r2SCAN run on amorphous gallium zinc oxide (5:1 Ga:Zn) with one O replaced by N, defect charge 0, two Ga–N bonds of 1.85 and 1.88 Å and one Zn–N bond of 2.00 Å (remark: a learned potential made the glass) finished: Bader charge on that N atom = -1.19 e
r2SCAN run on N occupying the oxygen site in underdense a-InGaZnO4 (ρ = 5.24 g cm⁻³), net charge 0, bond distances: N-Ga 1.90 Å, N-In 2.17/2.18 Å (remark: a learned potential made the glass) finished: Bader charge on that N atom = -1.15 e
r2SCAN run on amorphous indium zinc oxide (1:2 In:Zn) with one O replaced by N, defect charge 0, two Zn–N bonds of 1.93 and 2.00 Å and one In–N bond of 2.14 Å (remark: a learned potential made the glass) finished: Bader charge on that N atom = -1.16 e